DFT results

crystal	system	theory	remark	average static dielectric constant	total (electronic + ionic) dielectric constant along a	static permittivity in the b direction	static permittivity εc
rutile TiO2 with 2 W for Ti and 1 Ti vacancy in 8 formula units	lowest arrangement found, stress-free, space group C2/m, the ideal rutile cell's axes a ≤ b, single domain at 0 K and fixed strain	GGA-PBEsol	the same calculation in r2SCAN+rVV10 missed its lab check; undoped rutile TiO2 comes out much too soft	81.2	97.8	97.8	48.1